Calculated properties

crystal  case  theory  remark  trap energy E_T − E_V for the +2/+1 transition, with respect to the a-InGaZnO4 valence band [eV]  CTL (+2/+1) depth below the a-InGaZnO4 CBM [eV]  trap energy E_T − E_V for the +2/+1 transition, with respect to the a-SiO2 valence band [eV]  CTL (+2/+1) depth below the a-SiO2 CBM [eV]
Ga_i at the a-SiO2/a-InGaZnO4 interface (model no. 2)  depth of 2.3 Å in amorphous SiO2 from interface 2, 4 O neighbor(s) in charge state +3, 1 O neighbor(s) in charge state +1  HSE06 hybrid DFT  one site in one model; a metastable level; its depth differs with its charge; this method missed its lab check  1.78  0.84  2.63  4.84